Task: estimate the r²SCAN result for CsAlSi3As4 (P2).
Answer: volume 28.6 Å³ per atom

Task: estimate the r²SCAN result for orthorhombic Ag4Hg4V3O12(AsO4) (Cmc2_1).
Answer: volume 14.2 Å³ per atom

Q: What does r²SCAN give for cubic Th8N (Fm-3m) (NSP calculation)?
A: The volume is 29.4 Å³ per atom.

Q: What does HSE give for monoclinic LiAgZnGeS4 (Pc)?
A: The volume is 20.9 Å³ per atom.

Q: What does r²SCAN+rVV10 give for triclinic Ni26Bi15S16 (P1)?
A: The volume is 17.6 Å³ per atom.

Task: estimate the HSE result for ZnGa2HfN4 (Pmn21).
Answer: volume 12.4 Å³ per atom

Task: estimate the r²SCAN result for monoclinic HfSnO4 (P2/m).
Answer: volume 12.3 Å³ per atom

Task: estimate the r²SCAN+U result for orthorhombic MgV3O7 (Pnma).
Answer: volume 12.0 Å³ per atom